With r²SCAN, we obtain for HfAu$_4$In (space group C2/m, no. 12) a hyperbolic bandwidth of 0.00 eV and an interband ε$_2$ averaged over 800–2500 nm of 37.

Calculations on LaAu$_8$Ga$_4$ (space group I4/mmm, no. 139) with r²SCAN yield a hyperbolic bandwidth of 0.00 eV and an interband ε$_2$ averaged over 800–2500 nm of 55.

Calculations on Pt$_8$Ga$_2$Sn (space group C2/m, no. 12) with r²SCAN yield a hyperbolic bandwidth of 0.00 eV and an interband ε$_2$ averaged over 800–2500 nm of 43.

With r²SCAN, we obtain for Rh$_5$Sb (space group Cmmm, no. 65) a hyperbolic bandwidth of 0.00 eV and an interband ε$_2$ averaged over 800–2500 nm of 75.